Simulation summary

Task: estimate the r2SCAN meta-GGA result for P substituting for Sn in rock-salt SnTe (space group Fm-3m) (1 in 16).
Answer: calculated gap between the highest occupied and lowest unoccupied levels 0.000 eV

Q: What does DFT-LDA give for Ga at the Ge position (GaGe) (site 3 of 6) in Sn2Ge6Se3Te5 (space group Pm) (16.7% Ga-doped)?
A: The calculated gap between the highest occupied and lowest unoccupied levels is 0.000 eV.

Q: What does rev-vdW-DF2 give for Sn3GeS2Se6 (space group P3m1)?
A: The calculated gap between the highest occupied and lowest unoccupied levels is 0.081 eV.

Q: What does DFT (PBEsol) give for a neutral O-site vacancy (VO) in RuLaBa2O6 (space group R-3) (30 atoms per supercell) (remark: not the ground state)?
A: The calculated gap between the highest occupied and lowest unoccupied levels is 0.000 eV.

Task: estimate the B3LYP result for Si at the As position (SiAs) in Al4P3As (space group P3m1) (1 of 4 replaced).
Answer: calculated gap between the highest occupied and lowest unoccupied levels 0.000 eV

Q: What does HSE06 hybrid DFT give for S substituting for O (site 3 of 3) in Y2V2O7 (space group C2/m) (1 in 21)?
A: The calculated gap between the highest occupied and lowest unoccupied levels is 1.244 eV, the net magnetic moment of the simulation cell (spin only) is 6 μ_B and the largest local magnetic moment (spin contribution) is 1.385 μ_B.

Task: estimate the r2SCAN+D4+SOC result for neutral antisite In on the As sublattice (InAs) (site 1 of 4) in Ga3In3P2As4 (space group P1) (24 atoms per supercell).
Answer: calculated gap between the highest occupied and lowest unoccupied levels 0.000 eV

Q: What does HSE06 hybrid DFT give for a neutral native N interstitial (N_i) in AlGaIn4N6 (space group P3) (36 atoms per supercell)?
A: The calculated gap between the highest occupied and lowest unoccupied levels is 0.588 eV, the net magnetic moment of the simulation cell (spin only) is 1 μ_B and the largest local magnetic moment (spin contribution) is 0.276 μ_B.

Q: What does DFT (PBEsol) give for In at the Ge position (InGe) (site 8 of 11) in Ge11Si5 (space group Cm) (1 of 33 replaced)?
A: The calculated gap between the highest occupied and lowest unoccupied levels is 0.000 eV.

Task: estimate the DFT (PBEsol) result for Ge substituting for Sb (site 2 of 4) in Ga5Al2P3Sb4 (space group Cm) (1 in 12).
Answer: calculated gap between the highest occupied and lowest unoccupied levels 0.000 eV

Task: estimate the HSE06 hybrid DFT result for a neutral Ge-site vacancy (VGe) (site 8 of 9) in Sn3Ge9Si2 (space group P1) (28 atoms per supercell).
Answer: calculated gap between the highest occupied and lowest unoccupied levels 0.000 eV

Q: What does DFT-LDA give for a neutral Se vacancy in Cd3ZnS2Se2 (space group Amm2) (32-atom cell)?
A: The calculated gap between the highest occupied and lowest unoccupied levels is 0.000 eV.